Computed values

Within RPBE//rev-vdW-DF2, CCCC(a) → 2 C2(a) over Mo(110) is found to have a forward activation barrier from the adsorbed reactant of 0.58 eV.
Within RPBE//rev-vdW-DF2, *HN(CH3)2 → *N(CH3)2 + *H over Ru(0001) is found to have a forward activation barrier from the adsorbed reactant of 1.21 eV and an Ea,app (from the gas-phase reactant) of 0.77 eV.